Computed values

Task: estimate the r2SCAN result for Ga-Sn-Zn-O in the amorphous phase, cation composition Ga:Sn:Zn = 1:2:4 (remark: a learned potential made the glass; this method's gaps are too narrow, to judge by measurements; larger cells give narrower gaps).
Answer: calculated Eg (incl. band tails) 1.30 eV